HSE06 gives Na<sub>6</sub>OSe<sub>2</sub> [P-3m1] a conduction-band effective mass of 0.24 m0.

AM05 gives KNa<sub>2</sub>CdH<sub>5</sub> [Immm] a conduction-band effective mass of 0.37 m0.

r2SCAN predicts that SnSi<sub>5</sub>P<sub>6</sub> [Cm] (remark: doubtful) has a conduction-band effective mass of 0.29 m0.

PBEsol predicts that Mg<sub>2</sub>Cd<sub>4</sub>ZnSe<sub>7</sub> [R3m] has a conduction-band effective mass of 0.10 m0.

TASK predicts that SrCa<sub>4</sub>CdTe<sub>6</sub> [C2/m] has a conduction-band effective mass of 1.01 m0.

r2SCAN predicts that YAgSSe [R-3m] has a conduction-band effective mass of 0.34 m0.

PBEsol predicts that CsRbHfCl6 [F-43m] has a conduction-band effective mass of 1.75 m0.

r2SCAN predicts that Ba<sub>4</sub>Sr<sub>2</sub>Te<sub>5</sub>S [Cm] (remark: doubtful) has a conduction-band effective mass of 0.39 m0.

PBEsol gives InAl<sub>4</sub>As<sub>3</sub>Sb<sub>2</sub> [Imm2] a conduction-band effective mass of 0.09 m0.

r2SCAN gives Ga<sub>2</sub>AlNAs<sub>2</sub> [I-4m2] a conduction-band effective mass of 0.07 m0.

MS1 predicts that NaInGa<sub>2</sub>S<sub>4</sub> [I4/m] has a conduction-band effective mass of 0.55 m0.

r2SCAN+D3(BJ)-ATM predicts that Ga<sub>2</sub>SeTe<sub>2</sub> [Cc] has a conduction-band effective mass of 0.31 m0.

TASK predicts that SrBaSi [P4<sub>2</sub>/mmc] (remark: doubtful) has a conduction-band effective mass of 0.71 m0.

r2SCAN predicts that Cs2SrSnTe4 [I-42m] has a conduction-band effective mass of 0.49 m0.

PBEsol gives yttrium niobate [F-43m] a conduction-band effective mass of 1.02 m0.

r2SCAN predicts that half-Heusler TaIrGe has a conduction-band effective mass of 0.28 m0.

optB88-vdW predicts that CsNaMg<sub>2</sub>As<sub>2</sub> [P4mm] has a conduction-band effective mass of 0.13 m0.

r2SCAN+D3(BJ) gives Ba<sub>2</sub>MgV<sub>2</sub>O<sub>8</sub> [R-3m] a conduction-band effective mass of 1.95 m0.

r2SCAN gives HfTi<sub>2</sub>Fe<sub>3</sub>Al<sub>6</sub> [Imm2] (remark: doubtful) a conduction-band effective mass of 3.65 m0.

GFN1-xTB (tight binding) predicts that B<sub>2</sub>NP [Pmn2<sub>1</sub>] (remark: doubtful) has a conduction-band effective mass of 1.65 m0.

LDA predicts that CdAl<sub>4</sub>As<sub>4</sub>Se [R3m] has a conduction-band effective mass of 0.10 m0.

GLLB-SC gives Cd<sub>2</sub>Mg<sub>2</sub>SeS<sub>3</sub> [C2] a conduction-band effective mass of 0.25 m0.

PBEsol gives Rb<sub>2</sub>ZnO<sub>2</sub> [I4/mmm] a conduction-band effective mass of 0.53 m0.

r2SCAN predicts that CuAlBr4 [I-4] has a conduction-band effective mass of 0.36 m0.

PBEsol+D3(BJ) gives SrMg2Sb2O8 [R-3] a conduction-band effective mass of 0.33 m0.

r2SCAN predicts that Ca<sub>2</sub>MgTe<sub>2</sub>S [Immm] (remark: doubtful) has a conduction-band effective mass of 0.44 m0.

HLE16 predicts that CdGa2SiO6 [R3] has a conduction-band effective mass of 0.31 m0.

AM05 gives Sc2Te2Se [Cc] a conduction-band effective mass of 0.75 m0.

r2SCAN predicts that MgZn<sub>3</sub>S<sub>2</sub>Te<sub>2</sub> [Pm] has a conduction-band effective mass of 0.17 m0.

LAK gives NaLi<sub>3</sub>TiS<sub>4</sub> [P-43m] (remark: doubtful) a conduction-band effective mass of 2.07 m0.

HISS predicts that Ag3PS2Te2 [C2] has a conduction-band effective mass of 0.21 m0.

r2SCAN predicts that ScLaO<sub>3</sub> [C2/c] (remark: doubtful) has a conduction-band effective mass of 1.34 m0.